amorphous Ge-Se-Sb-Si (38 at.% Se, 9 at.% Sb and 5 at.% Si, balance Ge) by r2SCAN with HSE06's shift (remark: a learned potential made the glass) => refractive index (1550 nm) 4.048
amorphous hafnium yttrium aluminum oxide (Y/(Hf+Y+Al) = 0.33, Al/(Hf+Y+Al) = 0.28) by DFT (r2SCAN) (remark: a learned potential made the glass) => static dielectric constant ε_0 16.2
amorphous Si62Mg26La12 oxide by a learned potential => density (d) 2.991 g/cm^3, total atom concentration 71.74 atoms/nm³, cation coordination number (average) 4.548
amorphous HfLaON (19.5 at.% Hf, 19.5 at.% La, 47 at.% O and 14 at.% N) by r2SCAN+rVV10 (remark: a learned potential made the glass) => mass per unit volume 7.749 g/cm^3, modulus of elasticity in tension 101 GPa, avg. CN of cations 6.11, mean bond distance 2.318 Å, energy of formation ΔE_f -3.23 eV atom⁻¹